Calculated properties

compound & space group & system & method & remark & result \\
\hline
clean Ru(0001) & - & band of the C-H stretch of CH2 bonded to C and three Ru (the lower in wavenumber of 2 such; one mode per cell) at the reacting site after the step ZnEt* → Zn* + Et* (earlier: ZnEt2 dissociates at its bond to Et), 1.0 nm² per periodic cell & r2SCAN+rVV10 & the product may have lower forms & average length of the stretching bonds 1.154 Å; longitudinal interatomic force constant (Cartesian IFC) of the bond 17.0 eV/Å² \\
ZnSe & - & Ti atom occupying a Zn lattice site (Ti$_\text{Zn}$), total magnetic moment 0 μB for q = +2 and 1 μB for q = +1 & HISS & such barriers missed their lab check, and real ones can be far lower & ΔE$_b$ for hole capture, q = +1 (classical, from potential energy curves along the configuration coordinate) 0.09 eV; Marcus barrier for hole capture in charge state +1 0.09 eV \\
amorphous In-Ga-Zn oxide (In:Ga:Zn = 3:1:2) & - & O atom (bonded to 2 In, 1 Ga and 1 Zn; 3.43 Å from the defect) at an O vacancy (charge +2; the missing O was bonded to 4 In; nearest metals In at 2.3 Å, In at 2.4 Å, In at 2.5 Å, In at 2.6 Å and Ga at 3.5 Å) & LAK on r2SCAN geometries & such values missed their lab check; a learned potential made the glass & ¹⁷O quadrupolar coupling constant C_Q 2.31 MHz \\
layered hexagonal (held flat) ZnO with Cd on 25% of the cation sites & - & clamped to the wurtzite phase's (0001) plane at 0% biaxial strain, one quasi-random Zn36Cd12O48 cell & r2SCAN+rVV10 & not checked against measurements & relative energy with respect to the wurtzite film 217.2 meV per formula unit \\
Ge & - & substitutional Au impurity (Au$_\text{Ge}$), at the measured lattice, charge -2, spin 1/2, about Cs symmetry, nucleus: Ge with 3 Ge at 2.41 to 2.46 Å and 1 Au at 2.42 Å, 3.89 Å from the atom with the most spin, mean of 2 alike & r2SCAN on HSE06 geometries & sensitive to the k-mesh & local spin population from Voronoi analysis 0.047 electrons \\
Ni & Fm$\bar{3}$m & [011]-oriented step edge on the (100) face, single-layer height, without reconstruction & DFT-PBEsol & not checked against measurements; fitted to a few narrow terraces & step-step repulsion strength A (energy per length A/w² at step spacing w) 51 meV Å \\
2H-MoS$_2$ & - & Nb-N pair (Nb$_\text{Mo}$–N$_\text{S}$), 2H polytype, at the measured lattice, charge 0, atom: Mo with 1 N at 2.00 Å and 5 S at 2.40 to 2.43 Å, 2.0 Å from the defect & HSE06 ΔSCF on r2SCAN geometries & such values missed their lab check, which had only other elements & Mo 3d XPS chemical shift relative to the defect-free host -0.05 eV \\
corundum (Al$_2$O$_3$) & - & Ta atom occupying an Al lattice site (Ta$_\text{Al}$), overall spin moment 1 μB when the defect charge is -3, 0 μB when it is -4, metastable arrangement when it is -4 & DFT-r2SCAN & one charge is never the lowest (negative U); one charge would lose its carrier to a band; this method missed its lab check & transition level (-3/-4) above E$_v$ 7.38 eV; transition level (-3/-4) below E$_c$ -0.23 eV \\